{"compound": "an interstitial O2 molecule in amorphous In-Ga-Zn oxide (In:Ga:Zn = 3:1:1)", "method": "HISS", "remark": "a learned potential made the glass; not checked against measurements, and a related check on crystals missed", "standard deviation over sites beside voids of the effective correlation energy U [eV]": 0.39}
{"compound": "gas-phase HfCl₂(OH) fragmentation yielding HfCl₂ and OH", "method": "r²SCAN-D4//ωB97X-D3(BJ)", "remark": "not checked against measurements", "bond strength (BDE, 0 K) [eV]": 5.82}
{"compound": "Ni2Al3", "space_group": "P-3m1", "system": "stoichiometric crystal", "method": "PBEsol + transition-state theory with r²SCAN vibrations", "remark": "the same calculation in r2SCAN missed its lab check on diffusion in compounds; leaves out a mechanism that could be faster; a lower path may exist", "diffusion activation energy Q of Al in the c direction at 300 °C (net atomic transport, not tracer) [eV]": 3.68, "log10 of the mass-transport (non-tracer) diffusion coefficient of Al along the c axis in cm²/s at 100 °C": -50.4, "log10 of the mass-transport (non-tracer) diffusion coefficient of Al along the c axis in cm²/s at 300 °C": -33.0, "log10 of the mass-transport (non-tracer) diffusion coefficient of Al along the c axis in cm²/s at 400 °C": -28.2}
{"compound": "gas-phase reaction AlF3(PH3) → AlF3 + PH3", "method": "ωB97M-V//PBE0-D3(BJ)", "remark": "this method missed its lab check", "bond dissociation enthalpy, ΔH_298 [kJ mol⁻¹]": 79.0, "Gibbs free energy change of the reaction at 298 K and 1 bar [kJ mol⁻¹]": 40, "Gibbs free energy change of the reaction at 500 K and 1 bar [kJ mol⁻¹]": 12, "Gibbs free energy change of the reaction at 700 K and 1 bar [kJ mol⁻¹]": -15}
{"compound": "amorphous In-Ga-Zn oxide (In:Ga:Zn = 4:1:1)", "system": "In atom (bonded to 5 O; 2.42 Å from the defect) at an O vacancy (charge +2; the missing O was bonded to 3 In and 1 Ga; nearest metals In at 2.2 Å, Ga at 2.2 Å, In at 2.4 Å, In at 2.7 Å and Zn at 3.0 Å)", "method": "DFT-r2SCAN", "remark": "not checked against measurements; a learned potential made the glass; includes a lasting rearrangement of the glass; without the cell's charged background, about 0.2 eV higher per unit of positive charge; with the core hole its sign may differ", "initial-state ΔBE(In 1s) vs. the In mean in the defect-free film [eV]": 0.46, "change in the atom's initial-state In 1s binding energy on introducing the defect [eV]": 0.51}
{"compound": "wurtzite AlN", "space_group": "P63mc", "system": "Ge on N's site, net spin 2 μB at charge +3 and 3 μB at charge +2", "method": "DD-r²SCAN", "remark": "one charge is never the lowest (negative U); such values missed their lab check", "Franck–Condon shift dFC in charge state +3, from the geometry of charge state +2 [eV]": 1.09, "Franck–Condon shift dFC in charge state +2, from the geometry of charge state +3 [eV]": 2.75}
{"compound": "Mo", "space_group": "Im-3m", "system": "Ru on Mo's site", "method": "DFT-r2SCAN", "remark": "the same calculation in PBEsol missed its lab check", "V_rel [Å3]": -2.0, "biaxial strain coefficient of the formation energy, (110) plane, tensile strain positive [meV/%]": 37, "strain derivative of the defect formation energy under uniaxial tension along [100] [meV/%]": 17}
{"compound": "anatase TiO2", "system": "(001) film at -2% biaxial strain, space group I41/amd, the ideal anatase cell's axes a ≤ b, single domain at 0 K and fixed strain", "method": "r²SCAN+rVV10 with PBEsol's Born charges and ε∞", "remark": "this method missed its lab check", "average static dielectric constant": 35.8, "static relative permittivity along the film normal": 27.4, "static κ along the a axis": 40.0, "static εr along b": 40.0, "static permittivity εc": 27.4}
{"compound": "CHCHCHC on N-precovered Ru(0001) (3.9 N/nm²)", "system": "cell cross-section 1.02 nm^2", "method": "RPBE//rev-vdW-DF2", "remark": "the same calculation in rev-vdW-DF2 missed its lab check on clean surfaces; the layer rearranges into a higher form than its reference, and a lower one may exist; the search may have missed a lower arrangement of the layer", "ΔE_form (ref. CH₄(g) and H₂(g)) [eV]": 5.52, "shift in adsorption energy vs. the clean surface (positive if weaker) [eV]": 0.95}
{"compound": "gas-phase protolysis SiH3N(CH3)2 + N2H4 → SiH2(N(CH3)2)(NHNH2) + H2", "method": "ωB97M-V//ωB97X-D3(BJ)", "enthalpy of reaction at 298 K [kJ mol⁻¹]": -59.6, "reaction Gibbs energy ΔrG at 100 °C and 1 bar [kJ mol⁻¹]": -44.0, "reaction Gibbs energy ΔrG at 200 °C and 1 bar [kJ mol⁻¹]": -39.9, "reaction Gibbs energy ΔrG at 300 °C and 1 bar [kJ mol⁻¹]": -36.0, "reaction Gibbs energy ΔrG at 400 °C and 1 bar [kJ mol⁻¹]": -32.4}
{"compound": "third transition state of H₃PO₄-aided water attack on the silicon nitride model cluster Si(NH₂)₃-N(SiH₃)₂ in aqueous solution (Si–N cleavage pathway)", "system": "3 further explicit waters, etchant at 1 mol/L, associative path; at this point: H transfer", "method": "ωB97M-V/SMD//B3LYP-D4", "WBI of the Si–N bond to the leaving group": 0.71, "charge of the central Si in Knizia's intrinsic atomic orbital scheme [e]": 1.74, "net atomic charge of the leaving N from IAO population analysis [e]": -1.33}
{"compound": "an isolated pair of neutral Al and Re atoms", "system": "lowest electronic state found", "method": "scalar-relativistic r²SCAN", "energy of the second-lowest electron configuration found relative to the lowest at r = 0.6 Å [eV]": 0.76, "energy of the second-lowest electron configuration found relative to the lowest at r = 0.7 Å [eV]": 0.78, "energy of the second-lowest electron configuration found relative to the lowest at r = 0.8 Å [eV]": 0.93, "energy of the second-lowest electron configuration found relative to the lowest at r = 1 Å [eV]": 0.91, "energy of the second-lowest electron configuration found relative to the lowest at r = 1.1 Å [eV]": 0.01, "energy of the second-lowest electron configuration found relative to the lowest at r = 1.2 Å [eV]": 0.63}